Computed values

Hf2ReS3Se2Te (Cm, No. 8); rev-vdW-DF2 (remark: doubtful: the cell and its end members may not have kept one structure); mixing energy relative to Hf3S3Se2Te and Re3S3Se2Te in the Cm structure -70.69 meV per atom